Crystal; Case; Functional; Remark; RA_doped − RA_clean [fΩ m²]; ASR (area-specific resistance) [fΩ m²]; Average reflection probability R [%]; Ballistic Landauer conductance per unit area [×10¹⁵ S/m²]
P at the Σ = 9 (114)[1-10] symmetric tilt grain boundary in fcc Cu; dopant on Cu site, 3.69 dopant atoms/nm²; r²SCAN + Landauer transport; "this method missed its lab check on pure metals' clean boundaries; a lower structure may exist; may not be converged"; 0.266; 0.384; 30.3; 0.7889
Co at the Σ3(111)[1-10] coherent twin boundary in fcc Ir; dopant on Ir site, 3.12 dopant atoms/nm²; r²SCAN + Landauer transport; "this method missed its lab check on pure metals' clean boundaries; what a magnetic solute adds depends strongly on the functional; may not be converged"; 0.148; 0.246; 31.8; 1.291
Ta-doped Σ5 (210)[001] symmetric tilt grain boundary in bcc W; dopant on W site, 1.11 dopant atoms/nm²; PBEsol + spin-orbit coupling + Landauer transport; "the same calculation in r2SCAN missed its lab check on pure metals' clean boundaries; may not be converged"; 0; 1.59; 55.7; 0.3506